Calculated properties

- Ti3Te4 (C2/m), at 1.5 GPa: GAM atomic volume 24.3 Å³/atom